| crystal | space group | system | method | lattice thermal conductivity along the a axis within a single 100 nm grain [W/(m·K)] | intragrain lattice thermal conductivity along b for a grain size of 100 nm [W/(m·K)] | phonon thermal conductivity in the c direction inside one 100 nm grain [W/(m·K)] |
|---|---|---|---|---|---|---|
| monoclinic BaAsS3 | #14 | at 300 K | r2SCAN+rVV10 | 0.75 | 0.78 | 1.1 |
| olivine-type Ca2SiSe4 | - | at 600 K | r2SCAN+rVV10 | 0.71 | 0.99 | 1.4 |
| AsP5 | Cm | at 600 K | r2SCAN+rVV10 | 1.0 | 16 | 1.8 |
| tetragonal platinum titanium oxide PtTiO4 | #109 | at 300 K | r²SCAN | 8.4 | 8.4 | 8.9 |
| tetragonal cobalt antimonate | #136 | at 600 K | r2SCAN+U | 8.0 | 8.0 | 8.7 |
| ErPO4 | I41/amd | at 600 K | r²SCAN | 4.9 | 4.9 | 6.1 |
| SrScIrO6 | P312 | at 300 K | r²SCAN | 2.6 | 2.6 | 1.8 |
| orthorhombic neodymium gallium oxide Nd3GaO6 | #36 | at 300 K | r²SCAN | 2.7 | 2.4 | 3.5 |
| hexagonal potassium zinc arsenide KZnAs | #194 | at 600 K | r2SCAN+rVV10 | 2.1 | 2.1 | 0.60 |
| AgGaSnSe4 | I-4 | at 600 K | r2SCAN+rVV10 | 0.67 | 0.67 | 0.75 |
| hexagonal Sr5V3O12(O2) | #176 | at 300 K | r²SCAN | 0.82 | 0.82 | 1.5 |
| rhombohedral Tl2Ti(IO3)6 | #148 | at 300 K | r²SCAN | 0.88 | 0.88 | 0.84 |
| hexagonal Ce3CuSiS7 | #173 | at 300 K | r²SCAN | 1.3 | 1.3 | 1.9 |
| orthorhombic europium aluminum selenide EuAl2Se4 | #66 | at 300 K | r2SCAN+rVV10 | 2.8 | 1.4 | 1.1 |
| monoclinic sodium strontium orthoborate | #14 | at 300 K | r²SCAN | 1.8 | 1.5 | 1.6 |
| NaGe2N3 | Cmc21 | at 600 K | r²SCAN | 6.4 | 8.0 | 8.8 |
| rhombohedral scandium indium vanadium oxide ScIn2VO6 | #146 | at 300 K | r2SCAN+U | 4.2 | 4.2 | 4.1 |
| GeV2O6 | P-1 | at 600 K | r2SCAN+U | 8.5 | 3.5 | 4.1 |
| MgSiTeO6 | P-31c | at 300 K | r²SCAN | 12 | 12 | 4.6 |
| IrBiP | P21/c | at 600 K | r²SCAN | 5.3 | 6.3 | 5.5 |
| trigonal lead bismuth telluride Pb2Bi2Te5 | #164 | at 300 K | r2SCAN+rVV10 | 1.6 | 1.6 | 0.55 |
| Ba8V7O22 | C2/m | at 600 K | r2SCAN+U | 0.99 | 1.1 | 0.87 |
| orthorhombic calcium scandate | #62 | at 600 K | r²SCAN | 2.4 | 5.0 | 2.5 |
| rhombohedral CrSiSe3 | #148 | at 600 K | r2SCAN+rVV10 | 7.4 | 7.4 | 0.62 |